Calculated properties

Compound	Space group	System	Theory	Result
CrB	#63	-	LDA	density of states N(E) averaged over approximately EF ± 0.2 eV 0.678 states/eV per atom; average electron speed at the Fermi level 3.366 10⁵ m/s
NbMo	Cmmm	(010) surface, 9.1 Å film	PBE	density of states N(E) averaged over approximately EF ± 0.2 eV 0.886 states/eV per atom
(010) HfZrMo2C4 surface	#12	d_slab = 7.9 Å	PBEsol	density of states N(E) averaged over approximately EF ± 0.2 eV 0.532 states/eV per atom
AgCuPdSn	Pmn21	(100) surface, 4.5 Å film	PBE	density of states N(E) averaged over approximately EF ± 0.2 eV 0.549 states/eV per atom